First-principles data

ordered Ba3As1.5P0.5 [P2_1/c] | r2SCAN+rVV10 | valence-band separation E_v1 − E_v2: 0.00 eV
Y2SbH3 [C2/m] | DFT (r2SCAN) | valence-band separation E_v1 − E_v2: 0.30 eV
C16H13N3O5 [P2_1] | r2SCAN+rVV10 | valence-band separation E_v1 − E_v2: 0.00 eV
titanium iron arsenide (Ti2Fe3As2) [R3m] | DFT (r2SCAN) | valence-band separation E_v1 − E_v2: 0.00 eV
rubidium rhenium chloride (RbReCl4) [Cmcm] | r2SCAN+rVV10 | valence-band separation E_v1 − E_v2: 0.00 eV
palladium tin selenide (PdSnSe3) [C2/m] | r2SCAN+rVV10 | valence-band separation E_v1 − E_v2: 0.40 eV
rubidium zirconium sulfide (Rb3ZrS3) [C2/m] | r2SCAN+rVV10 | valence-band separation E_v1 − E_v2: 2.91 eV
sodium thallium indium chloride (NaTl3In2Cl6) [C2/m] | r2SCAN+rVV10 | valence-band separation E_v1 − E_v2: 0.40 eV
lithium hydrogen selenite (LiHSeO3) [P2_12_12_1] | DFT (r2SCAN) | valence-band separation E_v1 − E_v2: 0.00 eV
niobium selenide (Nb2Se9) [C2/c] | r2SCAN+rVV10 | valence-band separation E_v1 − E_v2: 0.00 eV
PaOSBr [R3m] | r2SCAN+rVV10 | valence-band separation E_v1 − E_v2: 0.00 eV
C8H8OS2 [P-1] | r2SCAN+rVV10 | valence-band separation E_v1 − E_v2: 0.11 eV
Hg2As3Cl [C2/c] | r2SCAN+rVV10 | valence-band separation E_v1 − E_v2: 0.00 eV
Cs2Rb5O2Cl3 [I4/mmm] | r2SCAN+rVV10 | valence-band separation E_v1 − E_v2: 0.00 eV
barium calcium aluminum antimonide (Ba2CaAl2Sb4) [C2/m] | r2SCAN+rVV10 | valence-band separation E_v1 − E_v2: 0.32 eV
K2NaAg3(CN)6 [P-31m] | DFT (r2SCAN) | valence-band separation E_v1 − E_v2: 0.00 eV